First-principles data

When rock-salt OSr [No. 225] is calculated with HSE06, the computed energy gap is 4.77 eV. In the lab, OSr (Fm-3m) shows a band gap of 6.0 eV.

We ran WC on Mg4ZnCdO6 [C2/m] and found that its computed energy gap is 2.48 eV.

We ran PBEsol+SOC on HfAuCuZn [F-43m] and found that its computed energy gap is 0.00 eV.

When AgTeTl [No. 187] is calculated with HSE06, the computed energy gap is 0.15 eV.

When PdPt5Ag2 [Immm] (+0.8% uniaxial strain along [001]) is calculated with HISS, the computed energy gap is 0.00 eV.

We ran HSE06 on GeN₃Sr₃ [No. 148] (on the lattice of Ca3GeN3) and found that its computed energy gap is 0.74 eV.

When AgLa₂Rh₂ [No. 10] is calculated with HSE06, the computed energy gap is 0.00 eV.

When CoP₂RuY [No. 22] is calculated with r2SCAN+rVV10, the computed energy gap is 0.00 eV.